Calculated properties

Zr2TiVC4 in R3m, Cr substituting for V, 1 in 4 / r2SCAN+rVV10 / energy of substitution: 1.21 eV
β-PbO2 in P42/mnm, Sr substituting for Pb, 1 in 8 / r²SCAN (remark: doubtful) / energy of substitution: -0.17 eV
Li4Ba3Bi4 in C2/m, Ge on the Bi site (6-fold site), 1 out of 12 / HSE06 / energy of substitution: 2.04 eV
TaNb2MoCo8 in P3m1, Ir on the Co site (site 2 of 4), 1 out of 24 / BEEF-vdW (remark: doubtful: it includes the strain energy of another functional's geometry) / energy of substitution: -0.38 eV
AgAlSiSe4 in I-4, Hg on the Ag site, 1 out of 5 / PET-OMat-S (machine-learned potential) / energy of substitution: 0.58 eV
WN2 (tungsten dinitride) in Fd-3m, Nb on the W site, 1 out of 8 / LDA (remark: doubtful: it includes the strain energy of another functional's geometry) / energy of substitution: 0.30 eV
MgScRhIn3 in Pmma, La on the Sc site, 1 out of 4 / MS-B86bl (remark: doubtful: it includes the strain energy of another functional's geometry) / energy of substitution: -0.63 eV
Hf4ZrSe6Te4 in P3m1, As on the Te site (site 2 of 4), 1 out of 12 / r²SCAN (remark: doubtful: it includes the strain energy of another functional's geometry) / energy of substitution: 1.09 eV
Zr5ZnSn3 in P6_3/mcm, In on the Sn site, 1 out of 12 / MACE-MPA-0 (machine-learned potential) / energy of substitution: 0.86 eV
InAl2As3 in Cc, Pb substituting for Al (site 1 of 2), 1 in 12 / PBEsol (remark: doubtful) / energy of substitution: 1.80 eV
Mg4Pd3 in R-3, Cu on the Pd site, 1 out of 12 / PBEsol / energy of substitution: 1.28 eV
C38-type manganese aluminum germanide, In on the Al site, 1 out of 8 / HSE06 (remark: doubtful) / energy of substitution: 0.44 eV
Heusler Co2FeSi, Ge on the Si site, 1 out of 8 / optPBE-vdW / energy of substitution: 0.70 eV
LiNbO3-type zinc metagermanate, Re on the Ge site, 1 out of 8 / r2SCAN+D3(BJ)-ATM / energy of substitution: 1.44 eV
In3Al2As4Sb in C2, Mg on the Al site (next to 4 As), 1 out of 6 / r2SCAN+SOC (remark: doubtful: it includes the strain energy of another functional's geometry) / energy of substitution: 0.28 eV
AmSb (americium antimonide) in R-3m, Y on the Am site, 1 out of 14 / rVV10 (remark: doubtful: it includes the strain energy of another functional's geometry) / energy of substitution: -0.68 eV